Task: estimate the HISS result for triclinic CaGe₂O₅ (biaxially strained by +2% in the (100) plane).
Answer: computed smallest direct gap 5.600 eV, energy relative to the unstrained cell 8.880 meV/atom and mean in-plane stress, positive in tension 6.167 GPa